r2SCAN predicts that a Ga atom (bonded to 4 O; 3.57 Å from the defect) at interstitial H (charge -1; as H on metal; nearest metals Ga at 1.6 Å, Ga at 2.0 Å, Ga at 2.5 Å, Ga at 3.1 Å and Zn at 3.4 Å) in gallium zinc oxide (amorphous, 2 Ga per 1 Zn) (remark: such values missed their lab check; a learned potential made the glass; usually not the lowest form at this charge) has a quadrupole coupling C_Q of ⁷¹Ga of 22.8 MHz and a field-gradient asymmetry η of 0.71. HSE06 on r2SCAN geometries gives a Ga atom (bonded to 4 O; 3.83 Å from the defect) at an O vacancy holding one H (charge +1; as H on metal; the missing O was bonded to 1 In and 2 Ga; nearest metals Ga at 1.9 Å, In at 2.3 Å, Ga at 2.8 Å, In at 3.5 Å and In at 3.6 Å) in indium gallium oxide (amorphous, 1 In per 1 Ga) (remark: such values missed their lab check; a learned potential made the glass) a quadrupole coupling C_Q of ⁷¹Ga of 23.2 MHz. LAK on r2SCAN geometries predicts that a Ga atom (bonded to 5 O at 1.87 to 1.98 Å) in indium gallium oxide (amorphous, 1 In per 2 Ga) (defect-free, quenched sample 5) (remark: such values missed their lab check; a learned potential made the glass) has a quadrupole coupling C_Q of ⁷¹Ga of -16.9 MHz. LAK on r2SCAN geometries predicts that a Ga atom (bonded to 4 O; 3.46 Å from the defect) at an O vacancy holding one H (charge +1; as H on metal; the missing O was bonded to 3 Ga; nearest metals Ga at 1.8 Å, Ga at 2.1 Å, Ga at 2.9 Å, Ga at 3.1 Å and Ga at 3.7 Å) in gallium zinc oxide (amorphous, 5 Ga per 1 Zn) (remark: such values missed their lab check; a learned potential made the glass; includes a lasting rearrangement of the glass) has a quadrupole coupling C_Q of ⁷¹Ga of 16.7 MHz. HSE06 on r2SCAN geometries predicts that a Ga atom (bonded to 5 O; 3.71 Å from the defect) at an O vacancy (charge 0; the missing O was bonded to 3 Ga; nearest metals Ga at 1.4 Å, Ga at 1.7 Å, Ga at 2.0 Å, Ga at 3.3 Å and Ga at 3.7 Å) in amorphous In-Ga-Zn oxide (In:Ga:Zn = 1:4:1) (remark: such values missed their lab check; a learned potential made the glass; includes a lasting rearrangement of the glass) has a quadrupole coupling C_Q of ⁷¹Ga of -18.6 MHz. LAK on r2SCAN geometries predicts that a Ga atom (bonded to 5 O; 3.38 Å from the defect) at an O vacancy holding two H (charge +2; as one H on metal and a hydroxyl; the missing O was bonded to 2 In and 1 Zn; nearest metals In at 1.8 Å, Zn at 2.5 Å, Zn at 2.7 Å, In at 2.8 Å and Zn at 3.2 Å) in a-InGaZnO (In:Ga:Zn = 2:1:2) (remark: such values missed their lab check; a learned potential made the glass; the structure isn't a minimum in HSE06; includes a lasting rearrangement of the glass) has a quadrupole coupling C_Q of ⁷¹Ga of 18.5 MHz. LAK on r2SCAN geometries gives a Ga atom (bonded to 4 O; 3.28 Å from the defect) at an O vacancy (charge 0; the missing O was bonded to 1 Ga and 2 Zn; nearest metals Ga at 1.5 Å, Zn at 1.8 Å, Zn at 2.1 Å, Ga at 2.8 Å and Ga at 3.3 Å) in gallium zinc oxide (amorphous, 1 Ga per 1 Zn) (remark: such values missed their lab check; a learned potential made the glass; the sign means little, as η is near 1) a quadrupole coupling C_Q of ⁷¹Ga of -11.6 MHz. LAK on r2SCAN geometries gives a Ga atom (bonded to 5 O; 3.12 Å from the defect) at interstitial H (charge -1; as H on metal; nearest metals Ga at 1.6 Å, Ga at 1.7 Å, Ga at 2.7 Å, Ga at 3.1 Å and Ga at 3.1 Å) in indium gallium oxide (amorphous, 1 In per 5 Ga) (remark: such values missed their lab check; a learned potential made the glass; usually not the lowest form at this charge) a quadrupole coupling C_Q of ⁷¹Ga of -14.5 MHz.